{"formula": "Pt", "sg": "Fm-3m", "case": "(501) surface, unreconstructed, vicinal to (100)", "xc": "GGA-PBEsol", "remark": "not checked against measurements", "work function φ [eV]": 5.62, "lab value": "Pt (fcc, Fm-3m): work function 5.65 eV (polycrystal)"}